| compound | space group | method | remark | Debye temperature (elastic) [K] |
|---|---|---|---|---|
| Sc2YAlN4 | Cm | DFT (PBEsol) | - | 741.8 |
| MnNiSe₂O₈ | P3̄m1, No. 164 | HSE12s | not the ground state | 409.3 |
| Co-Ag-Ni compound CoAg₄Ni₃ | Pm, No. 6 | EAM (force field) | - | 261.7 |
| Cr-Rh compound CrRh | Amm2, No. 38 | DFT (r2SCAN) | - | 479.9 |